Calculations on the band of the antisymmetric N-C stretch of CH3 bonded to N (the highest in wavenumber of 3 such; one mode per cell) at the reacting site after the step HfCp(NMe2)3 → Hf(C5H5)(NMe2)2* + NMe2* on bare Si(100), with buckled dimers (p(2×2)) (1.2 nm² cell) with PBEsol (remark: not checked against measurements; the product may have lower forms) yield an integrated IR absorption intensity per cell, polarised along the surface normal of 2.1 km/mol. With r2SCAN+rVV10, we obtain for a bilayer of GaSe-type Ga2SSe (S-Ga-Ga-Se from the bottom) on GaSe in AbbA CaaC stacking (stacking listed bottom to top, anions in uppercase, layers strained to a common in-plane lattice constant) (remark: not checked against measurements) a total energy relative to the AbbA BccB-stacked bilayer of 1.57 meV per unit cell, a d<sub>int</sub> (distance between the layers' facing atomic planes) of 3.242 Å, a Δφ (electrostatic potential in vacuum, above minus below) of 214.5 mV, an interlayer shear mode frequency in the rigid-layer approximation of 13.8 1/cm, a layer-breathing mode (LBM) frequency for rigid layers of 25.9 1/cm and a bottom-to-top interlayer electron transfer Δn of -0.11 ×10¹² cm⁻². With LAK on r2SCAN geometries, we obtain for an O atom (bonded to 2 In and 1 Zn; 3.29 Å from the defect) at an O vacancy holding two H (charge +2; as one H on metal and a hydroxyl; the missing O was bonded to 4 In; nearest metals In at 2.2 Å, In at 2.2 Å, In at 2.5 Å, Zn at 3.0 Å and In at 3.1 Å) in amorphous In-Ga-Zn-O (In:Ga:Zn = 2:1:3) (remark: such values missed their lab check; a learned potential made the glass; includes a lasting rearrangement of the glass) a ¹⁷O quadrupolar coupling constant C_Q of 4.31 MHz. Calculations on the band of the symmetric N-C stretch of CH3 bonded to N (one mode per cell) at the reacting site before the step O-Hf(C5H5)(NMe2)(OH)* + H2O → O-Hf(C5H5)(OH)2* + HNMe2 (earlier: HfCp(NMe2)3 binds at O-H and loses NMe2 as HNMe2, then H2O replaces the grafted group's NMe2 with OH, releasing HNMe2) on low-cristobalite SiO<sub>2</sub>(101) (single-silanol coverage: 4.9 nm⁻²) (1.6 nm² supercell) with r2SCAN+rVV10 yield an average length of the stretching bonds of 1.458 Å, a Cartesian interatomic force constant along the bond of 19.5 eV/Å² and a participation of the named motion in the band of 71 %.